Computed values

ZrVW (space group #74), (121) facet; r²SCAN; r²SCAN adsorption energy E_ads of molecularly adsorbed H₂O -1.02 eV
Li12Cd6In (space group R-3), (0001) surface; r²SCAN; r²SCAN adsorption energy E_ads of molecularly adsorbed H₂O -0.81 eV
Hf₈N₅ (space group #115), (201) facet; r²SCAN; r²SCAN adsorption energy E_ads of molecularly adsorbed H₂O -1.44 eV
α-NbPt₃, (010) facet; r²SCAN; r²SCAN adsorption energy E_ads of molecularly adsorbed H₂O -1.03 eV
Hf₂TaC₃ (space group #164), (10-12) facet; r²SCAN; r²SCAN adsorption energy E_ads of molecularly adsorbed H₂O -0.75 eV
Ti₃V₃Ge₅ (space group #12), (100) facet; r²SCAN; r²SCAN adsorption energy E_ads of molecularly adsorbed H₂O -1.45 eV
HfNbTe4 (space group P-3m1), (0001) surface; r²SCAN; r²SCAN adsorption energy E_ads of molecularly adsorbed H₂O -0.10 eV
NiAuIn (space group #194), (10-12) facet; r²SCAN; r²SCAN adsorption energy E_ads of molecularly adsorbed H₂O -0.52 eV
Nb₂Cr₂C₃ (space group #12), (31-1) facet; r²SCAN; r²SCAN adsorption energy E_ads of molecularly adsorbed H₂O -0.76 eV
TiAsTe (space group #71), (011) facet; r²SCAN; r²SCAN adsorption energy E_ads of molecularly adsorbed H₂O -0.45 eV
Gd₃Mg₃In₂Pb (space group #189), (11-21) facet; r²SCAN; r²SCAN adsorption energy E_ads of molecularly adsorbed H₂O -0.90 eV
Rh₇Sn₃ (space group #12), (11-2) facet; r²SCAN; r²SCAN adsorption energy E_ads of molecularly adsorbed H₂O -0.46 eV